Simulation summary

TiNbO4 (Cmmm, No. 65); r²SCAN; DOS within ~0.2 eV of EF 0.573 states/eV per atom; total-energy difference E − E_I41/a -105.9 meV/atom
Au3CdPb (P3m1, No. 156), uniaxial strain ∥ [11-20]: -1.5%; r²SCAN; DOS within ~0.2 eV of EF 0.276 states/eV per atom
VN (Fm-3m, No. 225), same cell size and shape as NbN; RPBE; DOS within ~0.2 eV of EF 1.261 states/eV per atom; average band velocity magnitude at EF 2.497 10⁵ m/s; spin polarization ratio near the Fermi energy 65.11 %; largest on-site spin moment 1.330 Bohr magnetons
GaAlNAs (Pmm2, No. 25), uniaxial strain ∥ [001]: -3%, transverse dimensions constant; PBE+D3(BJ); DOS within ~0.2 eV of EF 0.130 states/eV per atom; strain-induced change in total energy 6.054 meV/atom; σ_uniaxial (tensile > 0) -4.217 GPa